Within r²SCAN+rVV10, the reaction [C4H9S]* + HfCl4 → Cl* + [C4H9S]HfCl3 at a full inhibitor layer of butanethiol (bound by BuSH → C4H9S* + ½ H2; 5.6 per nm²), less one molecule per cell, on bare TiN(100) (1.78 nm² cell) (remark: not checked against measurements; in the adsorbed product the ligand only bridges to the surface; other bonds change too; the reference layer relaxed to a lower form) is found to have an adsorbed-product state energy with respect to the isolated reactants of 0.04 eV.
CH2C(C)CC(CH)CH2* dissociation to CH2C(C)CC(CH)CH* + H* at the (10-15) surface of ruthenium was studied in RPBE//rev-vdW-DF2 (remark: not checked against measurements), where its ΔE_rxn (species adsorbed separately) equals 0.50 eV.
NH(ads) + O(ads) → OH(ads) + N(ads) on Si-terminated tetragonal MoSi2(112) was studied in RPBE//rev-vdW-DF2 (remark: not checked against measurements; the surface itself rearranges), where its ΔE_rxn (species adsorbed separately) equals -0.22 eV.
Within optB88-vdW//rev-vdW-DF2, SiH* dissociation to H* + Si* over Si-terminated Mo5Si3(110) (remark: not checked against measurements) is found to have a ΔE_rxn (species adsorbed separately) of 0.08 eV.